Computed values

Compound, Space group, System, Method, "Lattice thermal cond. κ_latt ∥ c (T = 300 K, HSE06, Boltzmann eq.) [W/(m K)]"
copper mercury indium sulfide Cu2HgIn2S5, "C2221, #20", temperature: 300, hybrid DFT (HSE06), 2.54